Computed values

DFT (r2SCAN) gives KLuBeS3 in Cmcm a ⟨V_Bader⟩(K) of 21.3 Å^3, a ⟨V_Bader⟩(Lu) of 13.3 Å^3, a ⟨V_Bader⟩(Be) of 2.2 Å^3 and a ⟨V_Bader⟩(S) of 33.0 Å^3.

DFT (r2SCAN) predicts that Sc₂AuSe in Cmcm, No. 63 has a lightness (L*) of 69, a CIELAB a* of 1, a CIELAB yellow-blue coordinate b* of 12 and a C* of 12.

DFT (r2SCAN) gives ScNiSn₂ in Cmcm, No. 63 an imaginary dielectric function ε2 (interband only) at 0.5 eV of 38, an imaginary dielectric function ε2 (interband only) at 0.75 eV of 33, an imaginary dielectric function ε2 (interband only) at 1 eV of 30, an imaginary dielectric function ε2 (interband only) at 1.25 eV of 27, an imaginary dielectric function ε2 (interband only) at 1.5 eV of 25 and an imaginary dielectric function ε2 (interband only) at 2 eV of 20.

DFT (r2SCAN) gives Lu₃Rh₉Sn₃Si₂ in P-62m, No. 189 a bare Drude plasma energy of 2.54 eV, a lowest bare plasma energy over all polarisations of 1.53 eV, a lowest volume plasmon energy Ep of 18.40 eV, a solar absorptance of an opaque sample of 44 %, a visible light transmittance of a 10 nm film of 25 % and a width of the hyperbolic region of 0.00 eV.

DFT (r2SCAN) gives Pt₂AgSn in Fm-3m, No. 225 a 400–700 nm absorption cross section per volume of a sphere in water in the small-particle limit of 26 μm²/μm³ and a 700–1350 nm absorption cross section per volume of a sphere in water in the small-particle limit of 4.9 μm²/μm³.

r2SCAN+U gives Mg₆CrO₈ in Fm-3m, No. 225 a magnetic moment per atom of 0.1 μ_B/atom.

DFT (r2SCAN) gives TbGaTeO₆ in P312, No. 149 a conduction-band density-of-states effective mass of 0.47 m_e, a NC (300 K) of 8e+18 cm⁻³, an energy difference between the first and second conduction bands of 3.15 eV, a hole effective mass mp* of 5.6 m_e, a density-of-states mass md* for holes of 14 m_e and a hole effective density of states (Nv) at room temperature of 1.3e+21 cm⁻³.

DFT (r2SCAN) predicts that Y₈As₃Se₅ in R-3m, No. 166 has a worst-axis ρ0λ of 21.6 ×10⁻¹⁶ Ω m².

DFT (r2SCAN) predicts that La₆AgGa₅ in Immm, No. 71 has a worst-axis ρ0λ of 36.4 ×10⁻¹⁶ Ω m².

r2SCAN+rVV10 predicts that Ag3Bi3MnSe8 in R-3m has an electronic DOS at the Fermi energy of 0.35 per eV per atom.

DFT (r2SCAN) gives Sc₃Cu₄Ga₂ in C2/m, No. 12 a V/N of 16 Å^3/atom.

DFT (r2SCAN) gives Mo₂CuGa₅ in Cmmm, No. 65 an imaginary dielectric function ε2 (interband only) at 3 eV of 23 and an imaginary dielectric function ε2 (interband only) at 5 eV of 18.